| Compound | Symmetry | Case | Functional | Remark | Ionization potential [eV] |
|---|---|---|---|---|---|
| orthorhombic NiSeO3(100) slab | Pnma, orthorhombic | 5.8 Å thick film | DFT (r2SCAN) | not the ground state | 6.99 |
| orthorhombic Sn4AuSb3(110) slab | Pmn21, orthorhombic | 12.0 Å thick film | DFT (r2SCAN) | - | 4.56 |
| monoclinic ordered Cd0.75Hg0.25S0.75Se0.25(010) slab | Cm, monoclinic | 4.2 Å thick film | HSEsol | - | 6.56 |
| orthorhombic SnBaS3(001) slab | Pnma, orthorhombic | 21.8 Å thick film | MS0 | - | 5.00 |
| trigonal BiCoTlCl6(11-20) slab | P312, trigonal | 10.0 Å thick film | HISS | - | 7.96 |
| monoclinic Y4N2Te3(010) slab | C2/m, monoclinic | 6.1 Å thick film | hybrid DFT (HSE06) | - | 4.27 |
| monoclinic HgCd2Se2Te(010) slab | Cm, monoclinic | 6.6 Å thick film | SG4 | - | 5.26 |
| rhombohedral SrS2O6 | R3, rhombohedral | 2D slab, number of layers: 2 | DFT (r2SCAN) | - | 8.35 |
| monoclinic In2Rb2As2O(010) slab | C2/m, monoclinic | 10.7 Å thick film | DFT (PBEsol) | - | 4.01 |
| trigonal CrMgRbBr6(11-20) slab | P312, trigonal | 6.6 Å thick film | DFT (PBEsol) | - | 6.24 |
| tetragonal MgF2(110) slab | - | 16.4 Å thick film | r2SCAN+D4 | - | 9.29 |
| hexagonal ZnKSb(11-20) slab | P-6m2, hexagonal | 4.5 Å thick film | r2SCAN+SOC | - | 3.38 |
| KZrSe2F | P21/m | (010) surface, 7.7 Å film | HISS | - | 6.22 |
| monoclinic In2Po5 | C2/m, monoclinic | 2D slab, number of layers: 2 | r2SCAN+D4 | - | 4.75 |
| Ca2AlNbO6 | P21/c | (010) surface, 10.8 Å film | HISS | - | 7.51 |
| monoclinic AlCuSeTe(010) slab | Cc, monoclinic | 16.3 Å thick film | HISS | - | 6.13 |